{"compound": "hexagonal Ca3Sr3As4P2", "space_group": "P-62m, #189", "method": "LDA", "remark": "doubtful: it includes the strain energy of another functional's geometry", "mixing enthalpy with respect to P-62m Ca3As2P and P-62m Sr3As2P [meV per atom]": 13.73}